DFT results

AlGa2SbTe3 [Cm, No. 8] by PBEsol (remark: doubtful: the gap is so narrow that the bands may be crossed or inverted) => calculated band gap 0.13 eV